DFT results

NbCrN/AlSb(001)
functional: r2SCAN with HSE06 band edges
remark: this method failed its lab check
n-type Schottky barrier: 1.20 eV
p-type Schottky barrier: 0.37 eV

orthorhombic P(010) on monoclinic Y2SiO5(20-1)
functional: r2SCAN+rVV10
interface separation energy: 0.24 J/m²
minimum interfacial distance: 1.60 Å
interface dipole (ID): 1.25 eV

β-Al1.5In0.25Ga0.25O3/β-Al0.5In0.25Ga1.25O3 heterojunction, strained to β-Al0.5In0.25Ga1.25O3 (010)
functional: a dielectric-dependent hybrid+SOC
remark: this method failed a lab check: barrier for holes
valence band step from β-Al0.5In0.25Ga1.25O3 to β-Al1.5In0.25Ga0.25O3: -0.269 eV

hexagonal MoTe2(0001) on tetragonal ZnF2(100)
functional: r2SCAN+rVV10
interface separation energy: 0.29 J/m²
minimum interfacial distance: 3.20 Å
interface dipole (ID): -0.32 eV

GaP1−xSbx (x = 0.0625)/AlAs1−xPx (x = 0.875) heterojunction, strained to GaAs0.1875P0.8125 (001)
functional: HSE06+SOC
conduction band step from GaP0.9375Sb0.0625 to AlAs0.125P0.875: -0.551 eV
valence band step from AlAs0.125P0.875 to GaP0.9375Sb0.0625: 0.728 eV
calculated band gap E_g of GaP0.9375Sb0.0625: 1.973 eV
calculated band gap E_g of AlAs0.125P0.875: 2.150 eV

Tb/AlGaSb2(001)
functional: r²SCAN
interface energy: -2.68 J/m²

crystalline TiN on top of a-HfSiO4, interfacial oxygen 7 nm⁻²
functional: r2SCAN with HSE06 band edges
remark: a learned potential made the glass; doubtful
p-type Schottky barrier: 2.797 eV

tetragonal Sr4P2O(001)/trigonal GeO2(10-11) heterointerface
functional: r2SCAN+rVV10 with HSE06 band edges
valence band step from GeO2 to Sr4P2O: 4.12 eV
conduction band step from GeO2 to Sr4P2O: 0.60 eV

cubic CaO(100)/hexagonal Na3As(0001) heterointerface
functional: r2SCAN+rVV10 with HSE06 band edges
valence band step from Na3As to CaO: -2.45 eV
conduction band step from Na3As to CaO: 2.15 eV

Fm-3m Pd(111) on P42/mnm GeO2(100)
functional: r2SCAN+rVV10 with HSE06 band edges
remark: this method failed a lab check: a barrier's change between two metals on one substrate
n-type Schottky barrier: 0.37 eV
p-type Schottky barrier: 3.38 eV

C in place of Ge at the interface of Al(001) on Ge(001), 1.55×10¹⁴ per cm²
functional: r²SCAN
remark: another sort of site lies lower; the Fermi level reaches a band edge; an idealized interface; this method failed its lab check
barrier height for electrons (Φ_B,n): 0.31 eV
SBH for holes: 0.04 eV

Ir/β-Ga2O3(001)
functional: r2SCAN with HSE06 band edges
remark: this method failed its lab check
n-type Schottky barrier: 1.36 eV
p-type Schottky barrier: 2.83 eV
measured: Ir on Ga2O3 (β): Schottky barrier for electrons = 1.29 eV (n-type, e-beam evaporated contact, ideality factor 1.45, I-V)

trigonal Hf2N2S(01-11)/cubic BeS(110) heterointerface
functional: r2SCAN+rVV10 with HSE06 band edges
valence band step from BeS to Hf2N2S: 0.46 eV
conduction band step from BeS to Hf2N2S: -1.87 eV

thortveitite-type In2Si2O7(110) covered by hexagonal NiSb(0001)
functional: r2SCAN+rVV10 with HSE06 band edges
remark: this method failed a lab check: a barrier's change between two metals on one substrate
n-type Schottky barrier: 0.91 eV
p-type Schottky barrier: 3.87 eV

fluorite-type PrH2(110) on cubic La2Hf2O7(110)
functional: r2SCAN+rVV10
minimum interfacial distance: 2.09 Å
interface dipole (ID): -0.37 eV

P4/mmm Ba2Nb5O9(001) on P213 CoSi(100)
functional: r2SCAN+rVV10
interface separation energy: 2.08 J/m²
minimum interfacial distance: 1.86 Å
work function difference (Ba2Nb5O9 minus CoSi): -1.02 eV